{"compound": "2H-MoS2", "space_group": "P63/mmc", "system": "neutral S vacancy, 24-atom cell, S-rich", "method": "PBE+D3(BJ)", "formation energy [eV]": 3.31}
{"compound": "α-cristobalite silica", "system": "neutral missing O atom, 24-atom supercell, Si-rich conditions", "method": "SevenNet-0+D3(BJ) (machine-learned potential)", "formation energy [eV]": 1.10}
{"compound": "SbSeI", "space_group": "Pnma", "system": "neutral Se-on-I antisite, 24-atom cell, from the pure elements", "method": "PET-OMat-S+D3(BJ) (machine-learned potential)", "formation energy [eV]": 1.32}
{"compound": "Co4CrTi", "space_group": "#216", "system": "neutral Co-on-Ti antisite defect, 24-atom cell, μi = μi(pure element)", "method": "DFT-LDA", "remark": "doubtful: it includes the strain energy of another functional's geometry", "formation energy [eV]": 2.80}